WV3C4 [Pmm2], on the lattice of WMo3C4 by HSE -> DOS near EF (about ±0.2 eV) 0.522 states/eV per atom